Simulation summary

## K3MnZr2Te6 (C2/m, No. 12)
r²SCAN+rVV10 results
energy of formation: -1.09 eV/atom

## ScCu4Ga (F-43m, No. 216)
r2SCAN meta-GGA results
energy of formation: -0.28 eV/atom

## Na2Al2Te3S (C2)
r²SCAN+rVV10 results
energy of formation: -0.95 eV/atom

## gallium antimonide (R-3m, No. 166)
r²SCAN+rVV10 results
energy of formation: -0.12 eV/atom
measured: GaSb (zincblende, F-43m): formation enthalpy = -43.9 kJ/mol (300 K)